First-principles data

| compound | space group | case | functional | result |
|---|---|---|---|---|
| (001) tetragonal ordered CuTe0.5Se0.25S0.25 surface | I-42m, tetragonal | slab: large | r2SCAN | adsorption energy E_ads of H at the r2SCAN level -0.10 eV |
| (001) tetragonal Ni9SiTe2 surface | P-4m2, tetragonal | - | r2SCAN | adsorption energy E_ads of H at the r2SCAN level -0.17 eV; adsorption energy of CO calculated with the r²SCAN functional -0.02 eV; r2SCAN adsorption energy of H relative to that of CO -0.15 eV |
| (123) tetragonal Hf-Pd-Pt compound Hf2Pd4Pt9 surface | I4/m, tetragonal | - | r2SCAN | adsorption energy E_ads of H at the r2SCAN level -0.68 eV; adsorption energy of OH calculated with the r²SCAN functional -1.16 eV; r2SCAN adsorption energy of H relative to that of OH 0.48 eV |
| cubic Ti10Mo6N15 (titanium molybdenum nitride) | Im-3m, cubic | (100) surface, slab: large | r2SCAN | adsorption energy E_ads of H at the r2SCAN level -0.64 eV; adsorption energy E_ads of N at the r2SCAN level -1.39 eV; E_ads(H) − E_ads(N) (r2SCAN) 0.75 eV |
| LuHfC2 | R-3m | (10-14) surface, slab: large | r2SCAN | adsorption energy E_ads of H at the r2SCAN level -1.43 eV; adsorption energy E_ads of Cl at the r2SCAN level -1.15 eV; E_ads(H) − E_ads(Cl) (r2SCAN) -0.28 eV |
| Sc3TiAs4 | R-3m | (01-18) surface | r2SCAN | adsorption energy E_ads of H at the r2SCAN level 0.41 eV |
| Ta5Cr2C5 | I4/mmm | (001) surface, slab: large | r2SCAN | adsorption energy E_ads of H at the r2SCAN level -0.14 eV |
| (0001) trigonal Hf-Pt-Cu compound HfPt7Cu surface | P312, trigonal | slab: large | r2SCAN | adsorption energy E_ads of H at the r2SCAN level -0.34 eV; adsorption energy of OH calculated with the r²SCAN functional 0.91 eV; r2SCAN adsorption energy of H relative to that of OH -1.25 eV |